Simulation summary

free-standing TiO2(001) (α-PbO2-type parent phase, Pbcn, No. 60, thickness of 2 cation layers), pristine surface, indexed using lattice parameters 4.5, 5.5 and 4.9 Å by r²SCAN on r²SCAN+rVV10 geometries (remark: not checked against measurements; the film left that phase as it relaxed, and what it became depends on the search; these methods wrongly put other TiO2 phases below rutile) → energy above the bulk P42/mnm rutile phase 859.9 meV per cation